HfNbCSi in Pmn21
functional: PET-MAD-S 1.6 (machine-learned potential)
average volume per atom: 15 Å³/atom

Sc6Ca2O in Fm-3m
functional: MACE-MPA-0 (machine-learned potential)
average volume per atom: 24 Å³/atom

N3Cl in Cmc21
functional: DFT-LDA
average volume per atom: 15 Å³/atom

Ga4InMgO8 in F-43m
functional: DFT (PBEsol)
average volume per atom: 11 Å³/atom

TiHfSi in Ima2
functional: r2SCAN meta-GGA
average volume per atom: 17 Å³/atom

BiRhSe in P213
functional: GAM
average volume per atom: 23 Å³/atom

Pb2NiRhCa in I-4m2
functional: DFT (PBEsol)
average volume per atom: 22 Å³/atom

AlFe4VSi2 in R-3m, (10-10) in-plane biaxial strain of -0.75%
functional: DFT (PBEsol)
average volume per atom: 11 Å³/atom

CsSnGaF6 in P1, -1.2% uniaxial strain along [001]
functional: HSE06 hybrid DFT
average volume per atom: 19 Å³/atom

Li2NaKS2 in P4mm
functional: r2SCAN meta-GGA
average volume per atom: 20 Å³/atom

PdNiPt8 in P4/m, (001) in-plane biaxial strain of +0.8%
functional: HSEsol
remark: doubtful
average volume per atom: 15 Å³/atom

Pb4GeSn3 in Cmm2, +2.4% uniaxial strain parallel to [001]
functional: HSE06 hybrid DFT
average volume per atom: 37 Å³/atom

Cd2Si2BiAs3 in C2
functional: r2SCAN meta-GGA
average volume per atom: 26 Å³/atom

Rb2Sn2PSb in P3m1
functional: MACE-MPA-0 (machine-learned potential)
average volume per atom: 35 Å³/atom

Ga3InAu4Hf4 in P-43m
functional: HSE06 hybrid DFT
average volume per atom: 21 Å³/atom

Al4PAs2Sb in P-42m, +1.2% uniaxial strain parallel to [110]
functional: GAM
average volume per atom: 25 Å³/atom